First-principles data

GGA-PBEsol predicts that V12FeCoNi2 (space group Fm-3) has a DOS within ~0.4 eV of E_F of 1.012 states/eV per atom and an energy of mixing ΔE_mix (reference states: V6CoNi and V6FeNi, both in space group Pm-3) of -2.450 meV per atom.
GGA-PBEsol gives CaMn2Te3 (space group P-3m1) (remark: not the ground state) a DOS within ~0.4 eV of E_F of 0.392 states/eV per atom, a spin polarization around the Fermi energy of 3.47 % and a maximum local spin moment of 4.272 μ_B.
GGA-PBE gives RuRhO4 (space group P2_1/c) a DOS within ~0.4 eV of E_F of 0.547 states/eV per atom.
GGA-PBEsol gives a neutral V vacancy in rutile VO2 (space group P42/mnm) (24-atom cell) (remark: doubtful) a DOS within ~0.4 eV of E_F of 0.402 states/eV per atom.